First-principles data

Task: estimate the DFT (PBEsol) result for trigonal CdHgSe4Zn2 (No. 156).
Answer: frequency of the lowest Γ-point optical mode (negative values denote imaginary frequencies) 20.78 1/cm, direction-averaged lattice contribution to the thermal conductivity at 300 K 1.811 W/m-K, phonon thermal conductivity κ_ph in the plane normal to c at 300 K 2.228 W/m-K and κ_l,avg (300 K, no isotope scattering) 1.845 W/m-K

Task: estimate the DFT (PBEsol) result for tetragonal Mg2N4SiSn (No. 121) (at 2 GPa).
Answer: frequency of the lowest Γ-point optical mode (negative values denote imaginary frequencies) 200.3 1/cm, one-third of the trace of the high-frequency dielectric tensor 5.390, isotropically averaged refractive index n(λ → ∞) 2.322 and birefringence (n_e − n_o) -0.188

Task: estimate the DFT (PBEsol) result for LaInAl (P63/mmc).
Answer: frequency of the lowest Γ-point optical mode (negative values denote imaginary frequencies) 49.05 1/cm

Task: estimate the r2SCAN meta-GGA result for rhombohedral CNTiV (No. 160).
Answer: frequency of the lowest Γ-point optical mode (negative values denote imaginary frequencies) 186.4 1/cm